Rh5CuAl4 [P4/mmm], (110) face, 6.3 Å film | DFT (r2SCAN) | surface energy 2.17 J/m²
Ca5AuZn4 [P4/mmm], (110) face, 5.1 Å film | DFT (PBEsol) | surface energy 0.67 J/m²
NpTe [Pm-3m], (110) surface, 13.1 Å film | PET-OMat-S (machine-learned potential) | surface energy 0.54 J/m²
MoGeO2 [R-3m], (11-20) face, 5.6 Å film | vdW-DF2 (remark: doubtful: it includes the strain energy of another functional's geometry) | surface energy 0.72 J/m²